Calculated properties

When PdAu5 [P2/m] is calculated with WC, the density of states within about 0.4 eV of the Fermi level is 0.305 states/eV per atom.

We ran r2SCAN+SOC on an ultrathin sheet of Ge2SbSe3 [P2_1/m] (2L) and found that its calculated band gap is 0.00 eV.

When the (100) surface plane of Ta3Ni4 [I4/mmm] (thickness t = 6.3 Å) is calculated with HSE, the work function is 4.04 eV.

When a neutral Ni self-interstitial in Y5Ni2Bi [Fmmm] (relative to the pure elements, supercell of 32 atoms) is calculated with PET-OMat-S (machine-learned potential), the formation energy is 0.32 eV.

When the (100) surface plane of Sr2HfSnO6 [I4/m] (thickness t = 11.4 Å) is calculated with GGA-PBEsol, the ionization potential is 6.11 eV.

When the (110) surface plane of Cr5Ir [P4/mmm] (thickness t = 6.0 Å) is calculated with GGA-PBEsol (remark: doubtful), the density of states within about 0.2 eV of the Fermi level is 1.207 states/eV per atom, the spin polarisation near the Fermi level is 17.64 % and the largest spin moment on one atom is 1.568 μB.

We ran HSE on Pd2GeSi [P2_1] (remark: doubtful: it includes the strain energy of another functional's geometry) and found that its formation energy is -0.45 eV per atom.

When Hf on the Pt site (site 1 of 2) in Ni3Ti-type TiPt3 (substituted fraction x = 1/24) is calculated with GGA-PBEsol, the density of states within about 0.4 eV of the Fermi level is 0.582 states/eV per atom.

When the (11-20) surface plane of Hf2CSn [R3m] (thickness t = 4.9 Å) is calculated with GGA-PBEsol, the surface energy is 2.27 J/m².

When the (110) surface plane of MoIr [P4/mmm] (thickness t = 3.9 Å) is calculated with SCAN+rVV10, the surface energy is 3.64 J/m².

When PdIn3 [Cmcm] is calculated with PET-OMat-S (machine-learned potential), the shear modulus (Hill average) is 15.60 GPa, the Young's modulus (Hill average) is 43.01 GPa, the Poisson's ratio (Hill average) is 0.378, the longitudinal speed of sound in a polycrystal is 3.108 km/s, the transverse speed of sound in a polycrystal is 1.374 km/s and the elastic Debye temperature is 163.2 K.

When Cu substituting for Pd in TiPdZn2 [F-43m] (1 in 8) is calculated with GGA-PBEsol (remark: doubtful), the substitution energy is 0.90 eV.

We ran M05 on Bi4Ta2O11 [P-1] and found that its calculated widest gap near the Fermi level is 5.048 eV and its calculated gap between filled and empty levels is 5.048 eV.

We ran r²SCAN on Cl on the Se site (site 2 of 2) in Cu2CdSnSSe3 [Cm] (substituted fraction x = 1/12) and found that its substitution energy is 0.06 eV.

We ran MACE-MPA-0 (machine-learned potential) on MnFePd2Ni4 [Pm] and found that its shear modulus (Hill average) is 80.63 GPa, its Young's modulus (Hill average) is 210.0 GPa and its Poisson's ratio (Hill average) is 0.302.

We ran r²SCAN on MgCd2S3 [P3m1] and found that its lattice constant a is 4.107 Å and its lattice constant c is 10.06 Å.